First-principles data

SrTiF6 [Fm-3m] was studied in PBEsol (remark: doubtful), where its hole conductivity effective mass (directional harmonic mean) equals 6.243 mₑ.
Within r2SCAN, Sc3HfZr2Ni6 [#12] (+1% isotropic strain within the (001) plane) is found to have a maximum distance from Hf to its first-shell neighbors of 2.780 Å and a strain along the (001) plane normal of -1.144 %.
Within PBEsol, Y3Sc2In2N7 [I4/mmm] (remark: doubtful: the gap is so narrow that the bands may be inverted) is found to have a hole conductivity effective mass (directional harmonic mean) of 0.374 mₑ.
Within HSE06, BSe [#42] (remark: doubtful: it includes the strain energy of another functional's geometry) is found to have a ΔE relative to R-3m of 15.15 meV per atom.